Calculated properties

| compound | system | functional | remark | log10 of the probability of reaction per impinging gas molecule at 300 °C, provided the layer does not block it |
|---|---|---|---|---|
| bond-breaking step MoCl$_5$* → MoCl$_4$* + chlorine adatom on molybdenum (110) with a preadsorbed CO density of 5.3 nm⁻² | 1.12 nm² cell | harmonic transition-state theory on r2SCAN+rVV10//rev-vdW-DF2 | the same calculation in rev-vdW-DF2 missed its lab check on clean surfaces' barriers; any barrier to entering the layer is left out; may be too fast, as any rise to the separated fragments isn't counted | 0.0 |
| the reaction Ir(MeCp)(chd)* → Ir(chd)* + (MeCp)* on Ir(211) precovered with 7.7 NH per nm² | 1.82 nm² cell, chd: 1,3-cyclohexadiene | harmonic transition-state theory on RPBE//rev-vdW-DF2 | the barrier may be far too high, as the path may not begin at the reactant's lowest pose; may be too fast, as any rise to the separated fragments isn't counted | -29.3 |
| surface reaction Ru(acac)2(CO)$_2$* -> Ru(CH$_3$C(O)CHC(CH$_2$)O)(acac)(CO)$_2$* + H* on the (0001) surface of Ru precovered with 5.7 NH per nm² | 1.59 nm² cell, acac: acetylacetonate | harmonic transition-state theory on optB88-vdW//rev-vdW-DF2 | the same calculation in rev-vdW-DF2 missed its lab check on clean surfaces' barriers; any barrier to entering the layer is left out; may be too fast, as any rise to the separated fragments isn't counted | 0.0 |
| reaction Rh(EtCp)(cod)* → Rh(cyclo[CH2CH2CHCHCH2CHCHCH])(EtCp)* + H* on Rh(211) precovered with 11.2 H per nm² | 1.78 nm² cell, cod: 1,5-cyclooctadiene | harmonic transition-state theory on RPBE//rev-vdW-DF2 | the barrier may be too high, as the path starts above the reactants' lowest state; may be too fast, as any rise to the separated fragments isn't counted | -26.8 |